DFT results

## BaPd2Al9 [P6/mmm]
DFT-r2SCAN results
reflectivity (450 nm): 66 %
reflectivity (550 nm): 64 %
reflectivity (633 nm): 66 %
reflectivity (650 nm): 65 %